Formula; Symmetry; Case; Functional; Volume strain ε_V [%]
rhombohedral ZnPbSiS4; No. 160; at p = 1.5 GPa; PBE+D3(BJ); -4.505
GeSiO4; P-6m2; at 8 GPa; r2SCAN meta-GGA; -5.014
trigonal MoNbN2; No. 164; at p = 10 GPa; DFT-LDA; -2.557
trigonal Ge6Si5C; No. 156; at p = 10 GPa; GGA-PBEsol; -9.149